Calculated properties

AlGa$_4$Co (I4/mcm, no. 140), neutral Ga monovacancy, calculated in a cell of 24 atoms by SOGGA11 → average DOS within approximately ±0.4 eV of the Fermi level 0.391 states/eV per atom